First-principles data

Task: estimate the MACE-MPA-0 (machine-learned potential) result for BaAl4O7 in P63/m, no. 176.
Answer: G_H 80.81 GPa, polycrystalline Young's modulus (Hill) 205.1 GPa, C11 260.5 GPa, C12 117.2 GPa, C13 70.29 GPa and C33 294.2 GPa

Task: estimate the PET-OMat-S (machine-learned potential) result for La4Y2C3Se3 in C2/m, no. 12.
Answer: G_H 46.78 GPa, polycrystalline Young's modulus (Hill) 117.3 GPa, maximum phonon frequency at Γ (simulation cell) 381.8 cm⁻¹, Poisson's ratio (Hill) 0.254, polycrystalline longitudinal elastic wave velocity v_l 4.868 km/s and aggregate shear-wave velocity V_S 2.796 km/s

Task: estimate the PBEsol result for Rb2K2Cd2SnSi in Amm2.
Answer: G_H 7.87 GPa, polycrystalline Young's modulus (Hill) 20.19 GPa, maximum phonon frequency at Γ (simulation cell) 287.6 cm⁻¹, enthalpy of mixing ΔH_mix from the Amm2 end members RbKCdSn and RbKCdSi 0.782 meV/atom, Poisson's ratio (Hill) 0.283 and polycrystalline longitudinal elastic wave velocity v_l 2.701 km/s

Q: What does PET-OMat-S (machine-learned potential) give for SrSc4Zn5 in P4/mmm, no. 123?
A: The G_H is 33.28 GPa, the polycrystalline Young's modulus (Hill) is 84.30 GPa, the C11 is 83.66 GPa, the C12 is 45.94 GPa, the C13 is 48.61 GPa and the C33 is 88.65 GPa.

Task: estimate the EAM (force field) result for FePd2Pt2 in Cm, no. 8.
Answer: G_H 68.38 GPa, polycrystalline Young's modulus (Hill) 188.5 GPa, maximum phonon frequency at Γ (simulation cell) 214.1 cm⁻¹, enthalpy of mixing ΔH_mix from the I4/m end members FePt4 and FePd4 25.66 meV/atom, Poisson's ratio (Hill) 0.378 and polycrystalline longitudinal elastic wave velocity v_l 4.725 km/s

Task: estimate the SevenNet-l3i5+D3(BJ) (machine-learned potential) result for Sr3SnGe2F18 in R32.
Answer: G_H 8.08 GPa, polycrystalline Young's modulus (Hill) 22.60 GPa, maximum phonon frequency at Γ (simulation cell) 595.9 cm⁻¹, enthalpy of mixing ΔH_mix from the P312 end members SrSnF6 and SrGeF6 -0.532 meV/atom, Poisson's ratio (Hill) 0.398 and polycrystalline longitudinal elastic wave velocity v_l 3.565 km/s

Q: What does PET-MAD-S 1.6 (machine-learned potential) give for V6Mo in C2/m, no. 12?
A: The G_H is 38.29 GPa, the polycrystalline Young's modulus (Hill) is 105.5 GPa, the Poisson's ratio (Hill) is 0.378, the polycrystalline longitudinal elastic wave velocity v_l is 5.321 km/s, the aggregate shear-wave velocity V_S is 2.356 km/s and the θ_D^el is 329.9 K.

Q: What does PET-MAD-S 1.6 (machine-learned potential) give for ordered AgGaTe1.5Se0.5 in Fmm2, no. 42?
A: The G_H is 17.05 GPa, the polycrystalline Young's modulus (Hill) is 45.68 GPa, the maximum phonon frequency at Γ (simulation cell) is 226.9 cm⁻¹, the enthalpy of mixing ΔH_mix from the P-4m2 end members AgGaTe2 and AgGaSe2 is 7.915 meV/atom, the Poisson's ratio (Hill) is 0.340 and the polycrystalline longitudinal elastic wave velocity v_l is 3.478 km/s.

Task: estimate the MACE-MPA-0 (machine-learned potential) result for Pd2Pt2Ni4Si3Ge in Pm.
Answer: G_H 36.55 GPa, polycrystalline Young's modulus (Hill) 102.4 GPa, maximum phonon frequency at Γ (simulation cell) 412.1 cm⁻¹, enthalpy of mixing ΔH_mix from the P21/m end members PdPtNi2Ge2 and PdPtNi2Si2 3.168 meV/atom, Poisson's ratio (Hill) 0.401 and polycrystalline longitudinal elastic wave velocity v_l 4.585 km/s

Q: What does PBEsol give for Cs3TaS2Se2 in Fmm2, no. 42?
A: The G_H is 5.90 GPa, the polycrystalline Young's modulus (Hill) is 15.74 GPa, the maximum phonon frequency at Γ (simulation cell) is 427.2 cm⁻¹, the Poisson's ratio (Hill) is 0.334, the polycrystalline longitudinal elastic wave velocity v_l is 2.311 km/s and the aggregate shear-wave velocity V_S is 1.154 km/s.

Task: estimate the PBEsol result for In2Ga3PSb4 in R3m.
Answer: G_H 24.98 GPa, polycrystalline Young's modulus (Hill) 64.16 GPa, C11 83.08 GPa, C12 32.99 GPa, C13 28.40 GPa and C33 101.8 GPa

Task: estimate the bond-order (force field) result for CdZn4Te5 in Cm.
Answer: G_H 20.42 GPa, polycrystalline Young's modulus (Hill) 54.11 GPa, Poisson's ratio (Hill) 0.325, polycrystalline longitudinal elastic wave velocity v_l 3.659 km/s, aggregate shear-wave velocity V_S 1.864 km/s and θ_D^el 203.4 K